DFT results

Compound & Space group & System & Method & Remark & Result \\
\hline
sellaite (MgF$_2$) & - & Fe interstitial (Fe$_{\mathrm{i}}$) & r2SCAN with HSE06 band edges & a lower state may be missing; an unsure finite-size correction & zero-phonon line for hole capture in charge state +1 5.79 eV; reorganisation energy λ for hole capture by a centre of charge +1 2.00 eV; FWHM at room temperature of the luminescence from hole capture by a centre of charge +1 0.90 eV \\
GaAl3P4 & P-43m & interstitial Cr, an ordered alloy & HSE06 & a lower state may be missing; a less sure level; a charge may not be stable; this method missed its lab check on levels & ZPL (e⁻ capture at q = +2) 2.15 eV; reorganization energy for electron capture by the q = +2 defect 0.16 eV; mean phonon energy ħω for electron capture at q = +2 48 meV; HR factor S, lower limit (e⁻ capture, charge state +2) 3.4; classical barrier for nonradiative electron capture in the +2 charge state 6.01 eV; free-to-bound emission peak (radiative electron capture, initial q = +2) 1.99 eV \\
BN & F-43m & substitutional Ca impurity at the B site (CaB) & HSE06 & not converged with the cell's size; not checked against measurements & ZPL (e⁻ capture at q = 0) 4.36 eV; reorganization energy for electron capture by the q = 0 defect 0.66 eV; mean phonon energy ħω for electron capture at q = 0 102 meV; HR factor S, lower limit (e⁻ capture, charge state 0) 6.5; classical barrier for nonradiative electron capture in the 0 charge state 5.16 eV; free-to-bound emission peak (radiative electron capture, initial q = 0) 3.70 eV \\
Mg$_3$CdTe$_4$ & P-43m & substitutional Mo impurity at the Mg site (MoMg), ordered alloy & r2SCAN+rVV10 with HSE06 band edges & - & zero-phonon line for hole capture in charge state 0 1.99 eV; reorganisation energy λ for hole capture by a centre of charge 0 0.19 eV; mean phonon energy ħω for hole capture at q = 0 24 meV; Huang–Rhys factor (lower bound) for hole capture in the 0 charge state 8.2; classical barrier ΔE$_b$ for non-radiative hole capture in the 0 charge state 4.15 eV; FWHM at room temperature of the luminescence from hole capture by a centre of charge 0 0.24 eV \\